DFT results

intermediate minimum on the potential energy surface for the gas-phase ligand exchange NbBr5 + Al(CH3)3 → Nb(CH3)Br4 + Al(CH3)2Br, singlet, both breaking and forming bonds present by PBE0-D3(BJ)//ωB97X-D3(BJ) (remark: not checked against measurements) => H(298 K) − ΣH(free reactants, 298 K) -74.7 kJ mol⁻¹
complex of Ta(CH3)Br4 with Al(CH3)2Br formed when TaBr5 and Al(CH3)3 exchange ligands in the gas phase, total electron spin 0 by ωB97M-V//ωB97X-D3(BJ) (remark: not checked against measurements) => H(298 K) − ΣH(free reactants, 298 K) -122.4 kJ mol⁻¹